DFT results

[r²SCAN+rVV10] Co2Cu5 in I4/mmm, (110) surface, 8.8 Å film (remark: doubtful: it includes the strain energy of another functional's geometry): surface energy σ = 2.2 J m⁻²
[vdW-DF2] ordered CdS0.2Se0.8 in I-4, tetragonal, (100) surface plane, 4.8 Å film (remark: doubtful: it includes the strain energy of another functional's geometry): surface energy σ = 0.6 J m⁻²
[MACE-MPA-0 (machine-learned potential)] Rh5NiAl4 in P4/mmm, (110) surface, 6.3 Å film: surface energy σ = 1.9 J m⁻²
[rSCAN] CuH in P6_3mc, hexagonal, (11-20) surface plane, 7.1 Å film (remark: doubtful: it includes the strain energy of another functional's geometry): surface energy σ = 0.5 J m⁻²
[DFT-r2SCAN] Ti2FePt in P4/mmm, tetragonal, (110) surface plane, 8.1 Å film: surface energy σ = 2.2 J m⁻²
[DFT-PBEsol] PdZnF6 in R-3, rhombohedral, (11-20) surface plane, 5.0 Å film: surface energy σ = 0.7 J m⁻²
[r²SCAN+rVV10] SrCo2GeP in I4mm, (100) surface, 3.8 Å film (remark: doubtful: it includes the strain energy of another functional's geometry): surface energy σ = 1.6 J m⁻²
[rMS-RPBEl] Rh2WO6 in P4_2/mnm, tetragonal, (001) surface plane, 18.0 Å film (remark: doubtful: it includes the strain energy of another functional's geometry): surface energy σ = 1.3 J m⁻²
[SOGGA] BaMn2Ge2 in I4/mmm, (100) surface, 4.0 Å film (remark: doubtful: it includes the strain energy of another functional's geometry): surface energy σ = 1.3 J m⁻²
[MACE-MPA-0 (machine-learned potential)] LaNi4Ge2 in I4/mcm, tetragonal, (101) surface plane, 10.5 Å film: surface energy σ = 1.3 J m⁻²
[OFR2] LaIrAl2 in Cmcm, orthorhombic, (001) surface plane, 11.0 Å film (remark: doubtful: it includes the strain energy of another functional's geometry): surface energy σ = 1.4 J m⁻²
[DFT (LDA)] Zn6S5Te in C2, monoclinic, (100) surface plane, 5.8 Å film (remark: doubtful: it includes the strain energy of another functional's geometry): surface energy σ = 0.6 J m⁻²